Relaxed structures from a DFT study of interstitial Zn at the perfect screw dislocation in GaAs (F-43m)

They can include metastable forms and reference structures, such as a clean host or a free molecule. Learned potentials proposed many of the starting structures, and made any amorphous part.

The defect in the dipole's cell (As288Ga288Zn, charge +2), relaxed in r2SCAN:
577
Lattice="21.2493 -19.6576 2.0034 20.655 19.6576 -2.0062 0 0 16.0337" pbc="T T T"
Ga 30.101 10.231 -0.981
As 13.835 9.35 -0.763
As 27.774 9.448 -0.774
Ga 13.831 6.893 -0.678
As 25.462 6.176 -0.558
Ga 16.148 10.18 -0.606
Ga 23.118 10.263 -0.575
As 16.147 12.637 -0.583
Ga 25.426 13.565 -0.608
As 18.506 6.123 -0.503
Ga 20.814 6.965 -0.484
As 20.805 9.422 -0.537
As 23.111 12.721 -0.52
Ga 18.457 13.476 -0.49
As 18.435 15.931 -0.351
As 23.167 2.885 -0.295
Ga 18.533 3.67 -0.346
Ga 20.735 16.785 -0.314
Ga 16.423 0.378 -0.032
Ga 23.182 0.436 0.004
Ga 40.724 0.402 0.003
As 20.66 19.235 -0.05
As 27.754 -0.4 0.083
Ga 5.789 0.486 0.107
As 25.684 -3.668 0.425
Ga 14.116 -2.956 0.392
As 5.685 2.925 0.387
Ga 35.98 3.618 0.426
Ga 27.992 -2.822 0.527
Ga 29.941 0.512 0.641
As 33.67 2.764 0.615
Ga 8 3.696 0.626
As 11.848 -3.882 0.696
As 8.005 6.162 0.742
Ga 11.806 -6.298 0.774
As 30.403 -6.951 0.855
Ga 31.28 6.957 0.893
As 10.332 9.396 0.989
As 31.286 9.415 0.975
As 9.454 -6.97 1.113
Ga 10.325 6.936 1.071
Ga 32.72 -6.164 1.188
As 28.934 6.251 1.205
Ga 12.664 10.162 1.205
As 32.713 -3.693 1.254
As 12.725 2.784 1.339
Ga 28.939 3.825 1.289
Ga 26.61 10.287 1.267
As 26.611 12.748 1.346
As 15.015 6.087 1.369
As 17.321 9.378 1.414
As 24.291 9.458 1.412
Ga 14.981 13.444 1.412
Ga 7.041 -2.764 1.518
Ga 15.027 3.63 1.53
As 21.984 6.16 1.53
Ga 17.327 6.92 1.478
Ga 24.295 7.001 1.451
Ga 19.633 10.215 1.467
As 19.624 12.672 1.508
Ga 21.933 13.515 1.508
As 4.739 -3.633 1.571
Ga 35.032 -2.925 1.559
As 26.653 2.899 1.614
As 10.715 -0.566 1.667
As 19.701 2.852 1.698
Ga 22 3.704 1.688
As 21.901 15.969 1.662
As 34.926 -0.475 1.889
Ga 12.948 0.369 1.93
As 17.485 -0.453 2.046
Ga 2.282 0.441 1.991
Ga 19.768 0.404 2.008
Ga 26.576 0.433 2.011
Ga 37.24 0.377 1.986
As 24.313 -0.398 2.05
As 6.962 -0.329 2.089
As 20.005 -16.806 2.286
Ga 22.307 -15.953 2.304
As 22.185 -3.694 2.315
Ga 17.561 -2.907 2.295
As 22.281 -13.498 2.449
As 15.262 -3.751 2.415
Ga 24.483 -2.843 2.363
As 37.178 2.817 2.375
Ga 4.531 3.732 2.408
Ga 17.624 -12.741 2.493
Ga 24.592 -12.662 2.525
As 17.615 -10.283 2.549
Ga 19.928 -9.446 2.503
As 19.915 -6.988 2.457
Ga 15.272 -6.206 2.549
Ga 22.223 -6.149 2.466
As 15.308 -13.577 2.589
As 24.59 -10.203 2.56
As 26.906 -6.905 2.624
As 29.256 -3.621 2.638
Ga 10.61 -2.913 2.616
Ga 26.902 -9.362 2.694
As 9.174 3.014 2.728
Ga 32.478 3.673 2.743
Ga 12.961 -9.476 2.758
As 12.963 -7.026 2.775
Ga 29.235 -6.095 2.798
As 32.475 6.13 2.831
Ga 30.11 10.26 3.029
Ga 9.076 0.609 3.07
Ga 29.943 0.681 3.118
As 11.519 6.105 3.142
As 33.923 -7.047 3.183
Ga 8.285 -6.096 3.179
Ga 11.52 3.638 3.239
Ga 27.761 7.053 3.243
As 27.773 9.498 3.249
Ga 31.579 -2.921 3.295
As 30.121 3.089 3.281
Ga 13.84 6.903 3.335
As 13.836 9.359 3.252
As 8.311 -3.625 3.356
Ga 16.15 10.183 3.403
Ga 23.117 10.255 3.435
As 16.149 12.64 3.427
Ga 25.423 13.553 3.393
As 36.228 -3.758 3.54
As 18.5 6.115 3.508
As 25.46 6.199 3.451
Ga 20.811 6.959 3.527
As 20.804 9.415 3.473
As 23.109 12.712 3.488
Ga 18.459 13.479 3.52
Ga 3.545 -2.83 3.633
As 16.217 2.813 3.599
Ga 25.47 3.744 3.589
Ga 38.527 -2.907 3.674
As 23.172 2.894 3.711
Ga 18.526 3.658 3.671
As 18.438 15.934 3.661
Ga 20.736 16.79 3.699
As 38.472 -0.455 3.927
As 3.391 -0.391 3.976
As 20.939 -0.422 4.033
As 27.866 -0.324 4.013
Ga 16.265 0.374 3.998
Ga 23.204 0.446 4.022
Ga 33.932 0.379 4.011
Ga 40.76 0.404 3.986
As 20.659 19.24 3.973
As 13.938 -0.477 4.085
Ga 5.657 0.442 4.066
As 31.702 -0.576 4.243
As 23.478 -16.768 4.286
Ga 18.83 -15.995 4.322
As 18.73 -3.724 4.313
Ga 21.027 -2.874 4.292
As 25.69 -3.636 4.42
Ga 14.076 -2.923 4.403
As 5.708 2.91 4.396
Ga 36 3.642 4.441
As 18.802 -13.539 4.475
As 25.758 -13.472 4.535
Ga 21.112 -12.696 4.462
As 21.103 -10.237 4.508
Ga 23.416 -9.399 4.548
As 16.448 -7.016 4.538
As 23.407 -6.939 4.492
Ga 18.755 -6.18 4.456
Ga 27.995 -2.773 4.494
Ga 14.148 -12.75 4.639
Ga 16.456 -9.472 4.571
Ga 25.721 -6.099 4.585
As 33.699 2.791 4.618
Ga 28.071 -12.654 4.708
As 14.144 -10.3 4.714
As 28.073 -10.201 4.717
As 11.743 -3.656 4.684
Ga 7.994 3.833 4.685
Ga 11.757 -6.141 4.775
As 7.983 6.254 4.764
Ga 30.399 -9.427 4.942
As 30.408 -6.971 4.856
Ga 31.284 6.971 4.897
As 10.334 9.408 4.997
As 31.288 9.427 4.98
As 9.448 -6.935 5.13
Ga 10.328 6.951 5.077
Ga 32.762 -6.303 5.174
As 32.811 -3.884 5.219
As 28.936 6.27 5.218
Ga 12.669 10.156 5.234
Ga 28.904 3.841 5.293
Ga 26.597 10.304 5.288
As 12.717 2.736 5.378
As 15.008 6.074 5.384
As 17.319 9.376 5.424
As 24.288 9.457 5.427
As 26.595 12.754 5.364
Ga 14.986 13.438 5.429
Ga 7.058 -2.807 5.493
As 21.985 6.16 5.543
Ga 17.321 6.916 5.488
Ga 24.294 7 5.466
Ga 19.633 10.217 5.477
As 19.627 12.675 5.518
Ga 21.939 13.52 5.516
As 4.744 -3.651 5.572
Ga 35.082 -2.96 5.557
As 26.634 2.947 5.609
Ga 15.022 3.61 5.551
Ga 9.038 0.559 5.677
As 19.715 2.854 5.71
Ga 22.016 3.706 5.701
As 21.911 15.977 5.67
As 35.156 -0.508 5.894
As 17.513 -0.453 6.003
As 6.828 -0.386 6.021
As 24.396 -0.375 6.043
Ga 2.291 0.442 6.036
Ga 19.799 0.406 6.002
Ga 37.398 0.378 5.992
Ga 26.67 0.503 5.951
Ga 12.846 0.332 6.147
As 20.011 -16.807 6.291
Ga 22.31 -15.958 6.309
As 22.206 -3.678 6.328
Ga 17.563 -2.903 6.294
As 15.264 -3.752 6.398
Ga 24.508 -2.823 6.373
As 37.202 2.811 6.376
Ga 4.53 3.731 6.391
As 22.285 -13.501 6.456
Ga 17.634 -12.728 6.503
Ga 24.595 -12.662 6.534
Ga 19.936 -9.434 6.514
As 19.925 -6.976 6.47
Ga 15.278 -6.206 6.545
Ga 22.235 -6.136 6.476
As 15.321 -13.559 6.606
As 17.624 -10.27 6.562
As 24.585 -10.206 6.566
As 26.896 -6.929 6.623
As 29.215 -3.665 6.605
Ga 12.964 -9.467 6.733
Ga 26.902 -9.388 6.694
As 12.96 -7.014 6.723
As 9.166 2.872 6.661
Ga 32.466 3.668 6.731
Ga 29.218 -6.127 6.793
Ga 10.608 -3.01 6.829
As 31.689 -0.602 6.766
As 32.47 6.129 6.834
Ga 30.106 10.252 7.04
Ga 31.557 -3.032 7.095
As 10.692 -0.585 7.091
As 11.502 6.103 7.145
As 33.93 -7.06 7.22
Ga 8.265 -6.099 7.202
As 30.105 3.031 7.211
Ga 11.473 3.641 7.215
Ga 13.832 6.892 7.347
Ga 27.759 7.064 7.253
As 13.835 9.347 7.27
As 27.769 9.502 7.26
As 8.268 -3.642 7.397
Ga 16.149 10.178 7.415
Ga 23.12 10.265 7.446
As 16.148 12.635 7.444
Ga 25.427 13.563 7.416
As 18.507 6.127 7.517
As 25.465 6.198 7.468
Ga 20.816 6.968 7.536
As 20.807 9.424 7.484
As 23.112 12.723 7.501
Ga 18.457 13.476 7.532
As 36.232 -3.766 7.567
Ga 3.559 -2.824 7.639
As 16.24 2.819 7.614
Ga 25.492 3.742 7.63
Ga 38.53 -2.914 7.69
As 23.193 2.893 7.731
Ga 18.537 3.675 7.676
As 18.435 15.93 7.677
Ga 20.735 16.785 7.709
Ga 33.83 0.326 7.816
Ga 29.943 0.684 7.805
As 38.497 -0.465 7.973
As 3.485 -0.379 7.999
As 27.789 -0.386 8.013
Ga 16.425 0.384 7.994
Ga 23.29 0.447 8.048
Ga 40.763 0.405 8.015
As 20.658 19.235 7.981
As 14.185 -0.499 8.069
As 20.979 -0.406 8.052
Ga 5.788 0.485 8.126
As 23.475 -16.765 8.298
Ga 18.843 -15.987 8.332
As 18.733 -3.709 8.32
Ga 21.037 -2.861 8.302
As 25.702 -3.647 8.429
Ga 14.12 -2.95 8.412
As 5.685 2.925 8.405
Ga 35.982 3.603 8.433
As 18.81 -13.534 8.482
As 25.761 -13.471 8.547
Ga 21.118 -12.693 8.469
As 21.108 -10.236 8.516
As 16.444 -7.004 8.548
As 23.41 -6.941 8.501
Ga 18.755 -6.168 8.465
Ga 28.022 -2.825 8.518
Ga 14.141 -12.731 8.646
Ga 16.451 -9.462 8.58
Ga 23.419 -9.399 8.558
Ga 25.723 -6.107 8.59
As 33.662 2.733 8.59
Ga 7.999 3.698 8.644
As 14.13 -10.27 8.72
As 28.071 -10.185 8.741
As 11.851 -3.874 8.715
Ga 28.067 -12.634 8.752
Ga 11.811 -6.289 8.792
As 8.005 6.165 8.759
As 30.399 -6.954 8.862
Ga 31.299 6.979 8.905
Ga 30.401 -9.417 8.954
As 10.329 9.403 9.005
As 31.295 9.431 8.991
As 9.457 -6.953 9.133
Ga 10.323 6.942 9.088
Ga 32.732 -6.213 9.159
As 32.751 -3.76 9.162
As 28.951 6.289 9.216
Ga 12.656 10.184 9.229
Ga 28.982 3.875 9.292
Ga 26.61 10.291 9.312
As 12.722 2.787 9.356
As 15.012 6.092 9.394
As 17.319 9.381 9.437
As 24.292 9.462 9.437
As 26.612 12.751 9.377
Ga 14.968 13.453 9.43
Ga 7.04 -2.763 9.538
Ga 15.024 3.634 9.549
Ga 17.325 6.924 9.497
Ga 24.296 7.006 9.477
Ga 19.631 10.218 9.487
As 19.621 12.674 9.531
Ga 21.93 13.516 9.529
As 4.738 -3.634 9.593
Ga 35.051 -2.923 9.553
As 26.706 2.947 9.636
As 21.986 6.162 9.55
As 10.71 -0.564 9.684
As 19.712 2.854 9.715
Ga 22.012 3.707 9.708
As 21.897 15.97 9.685
As 34.987 -0.474 9.85
Ga 12.941 0.372 9.947
Ga 2.28 0.439 10.016
Ga 19.796 0.406 10.023
Ga 37.284 0.37 9.967
As 17.505 -0.448 10.061
As 24.503 -0.365 10.104
As 6.958 -0.328 10.11
Ga 26.819 0.504 10.061
Ga 30.646 0.842 10.109
As 20.013 -16.805 10.304
Ga 22.311 -15.95 10.322
As 22.224 -3.672 10.333
Ga 17.57 -2.901 10.311
As 15.27 -3.745 10.432
Ga 24.536 -2.824 10.393
As 37.172 2.808 10.389
Ga 4.531 3.732 10.427
As 22.283 -13.496 10.467
Ga 17.626 -12.742 10.507
Ga 24.592 -12.662 10.542
Ga 19.934 -9.439 10.52
As 19.929 -6.977 10.474
Ga 22.24 -6.133 10.484
As 15.309 -13.585 10.6
As 17.621 -10.28 10.565
As 24.588 -10.203 10.576
As 26.899 -6.911 10.637
Ga 15.28 -6.2 10.565
Ga 10.608 -2.91 10.635
Ga 26.899 -9.366 10.708
As 29.221 -3.632 10.652
As 9.172 3.017 10.745
Ga 32.506 3.677 10.74
Ga 12.971 -9.466 10.775
As 12.97 -7.018 10.792
Ga 29.222 -6.103 10.807
As 32.487 6.129 10.838
Ga 31.577 -3.006 11.131
Ga 9.073 0.612 11.088
Ga 30.11 10.25 11.052
As 33.903 -7.019 11.208
Ga 8.286 -6.094 11.203
As 30.172 2.969 11.203
As 11.517 6.111 11.158
Ga 11.518 3.643 11.256
Ga 27.783 7.003 11.289
As 13.826 9.38 11.276
As 27.783 9.462 11.282
As 8.31 -3.623 11.376
Ga 13.834 6.919 11.355
Ga 16.144 10.193 11.421
As 16.136 12.65 11.448
Ga 25.422 13.554 11.418
As 31.812 -0.632 11.528
As 18.498 6.114 11.524
As 25.465 6.193 11.474
Ga 20.808 6.959 11.543
As 20.802 9.416 11.49
Ga 23.114 10.256 11.456
As 23.108 12.713 11.507
Ga 18.448 13.485 11.539
As 36.203 -3.749 11.563
As 16.215 2.812 11.612
Ga 25.489 3.739 11.621
Ga 38.507 -2.904 11.695
Ga 3.542 -2.831 11.655
As 23.188 2.89 11.728
Ga 18.523 3.658 11.681
As 18.42 15.941 11.683
Ga 20.722 16.791 11.719
As 38.44 -0.453 11.959
As 3.388 -0.391 12.002
As 20.978 -0.42 12.038
Ga 16.259 0.372 12.003
Ga 23.259 0.441 12.03
Ga 33.949 0.374 11.982
Ga 40.736 0.4 12.015
As 20.639 19.241 11.999
As 13.933 -0.479 12.097
Ga 5.654 0.443 12.088
As 28.024 -0.338 12.24
As 23.478 -16.769 12.305
Ga 18.823 -15.997 12.336
As 18.741 -3.722 12.326
Ga 21.041 -2.873 12.306
Ga 14.074 -2.925 12.417
As 5.708 2.911 12.415
As 18.799 -13.54 12.492
Ga 21.11 -12.698 12.479
As 21.101 -10.239 12.526
As 23.407 -6.943 12.512
Ga 18.761 -6.178 12.472
As 25.704 -3.651 12.452
Ga 35.978 3.623 12.462
As 25.759 -13.47 12.553
Ga 16.459 -9.472 12.587
Ga 23.414 -9.402 12.565
As 16.453 -7.016 12.554
Ga 25.722 -6.109 12.607
Ga 28.01 -2.794 12.573
As 33.671 2.77 12.639
Ga 14.158 -12.752 12.651
Ga 28.072 -12.65 12.726
As 14.148 -10.302 12.729
As 28.073 -10.196 12.734
As 11.741 -3.66 12.7
Ga 7.994 3.836 12.704
Ga 11.756 -6.145 12.793
As 7.984 6.259 12.782
As 30.4 -6.955 12.872
Ga 31.278 6.925 12.915
Ga 30.398 -9.413 12.959
As 10.332 9.42 13.013
As 31.28 9.389 12.995
As 9.447 -6.943 13.149
Ga 10.328 6.96 13.093
Ga 32.737 -6.219 13.192
As 32.732 -3.784 13.225
Zn 30.26 -0.075 13.245
As 28.967 6.097 13.228
Ga 12.655 10.201 13.251
Ga 26.601 10.288 13.307
As 12.716 2.735 13.392
Ga 28.949 3.609 13.397
As 15.007 6.074 13.395
As 17.317 9.377 13.437
As 24.288 9.452 13.443
As 26.597 12.742 13.382
Ga 14.97 13.456 13.448
Ga 7.058 -2.807 13.512
Ga 17.319 6.917 13.503
Ga 24.291 6.994 13.485
Ga 19.63 10.218 13.492
As 19.624 12.676 13.531
Ga 21.935 13.521 13.532
As 4.743 -3.65 13.593
Ga 35.029 -2.943 13.571
As 26.617 2.877 13.64
Ga 15.02 3.609 13.563
As 21.982 6.157 13.555
Ga 9.039 0.559 13.695
As 19.708 2.851 13.717
Ga 22.009 3.702 13.709
As 21.909 15.978 13.683
As 17.501 -0.46 14.002
As 35.045 -0.499 13.951
As 6.831 -0.386 14.039
Ga 19.783 0.4 13.987
Ga 26.633 0.43 14.043
Ga 37.314 0.364 14.019
As 24.36 -0.404 14.091
Ga 2.277 0.441 14.057
Ga 12.845 0.33 14.16
As 20 -16.809 14.308
Ga 22.303 -15.961 14.325
As 22.198 -3.692 14.348
Ga 17.557 -2.911 14.303
As 15.258 -3.76 14.411
Ga 24.501 -2.85 14.399
As 37.182 2.805 14.4
Ga 4.527 3.731 14.408
As 22.282 -13.504 14.473
Ga 17.625 -12.739 14.521
Ga 19.93 -9.443 14.532
As 19.919 -6.985 14.488
Ga 22.228 -6.148 14.496
As 15.312 -13.575 14.623
Ga 24.593 -12.665 14.551
As 17.618 -10.28 14.58
As 24.585 -10.209 14.584
As 26.896 -6.931 14.648
Ga 15.271 -6.217 14.56
Ga 26.902 -9.389 14.714
As 12.953 -7.03 14.739
As 29.222 -3.666 14.667
As 9.167 2.872 14.677
Ga 12.955 -9.487 14.75
Ga 29.219 -6.123 14.822
Ga 10.606 -3.013 14.845
Ga 32.407 3.623 14.803
As 32.451 6.092 14.86
As 10.692 -0.588 15.107
As 33.9 -7 15.248
Ga 8.264 -6.105 15.22
Ga 31.549 -2.95 15.189
Ga 11.475 3.641 15.23
As 11.503 6.104 15.159
Ga 27.776 6.993 15.244
As 31.555 -0.531 15.268
As 8.268 -3.648 15.414
As 30.118 2.783 15.382
As 36.198 -3.747 15.583
As 16.238 2.814 15.625
Ga 38.502 -2.907 15.71
Ga 3.557 -2.821 15.654
Ga 25.475 3.721 15.65
Ga 33.755 0.36 15.926
As 38.441 -0.459 16.004
As 3.486 -0.377 16.012
As 14.184 -0.504 16.081
As 20.902 -0.423 16.05
As 23.471 -16.765 16.315
Ga 18.827 -15.996 16.348
As 18.713 -3.723 16.334
Ga 21.013 -2.875 16.313
As 18.803 -13.542 16.5
Ga 21.112 -12.701 16.485
As 21.102 -10.245 16.534
As 23.402 -6.953 16.521
Ga 18.742 -6.181 16.481
As 25.761 -13.471 16.564
Ga 16.439 -9.476 16.597
Ga 23.414 -9.409 16.575
As 16.432 -7.017 16.565
Ga 25.714 -6.121 16.614
Ga 14.124 -12.756 16.666
As 14.118 -10.29 16.738
Ga 28.067 -12.633 16.77
As 28.072 -10.183 16.761
Ga 30.404 -9.414 16.976
